Calculated properties

compound, system, method, remark, harmonic wavenumber [cm-1]
α-cristobalite SiO2(101) with 4.9 single silanols per nm², "band of the bend of OH bonded to Si (mixed with the Si-O stretch of OH bonded to Si; motion of the slab's own bonds; the lower in wavenumber of 2 such; one mode per cell) at the reacting site after the step O-HfBr3* + H2O → O-HfBr2(OH)* + HBr (earlier: HfBr4 binds at O-H and loses Br as HBr), 1.6 nm² cell", DFT (PBEsol), such values missed their lab check in r2SCAN+rVV10; the product may have lower forms, 884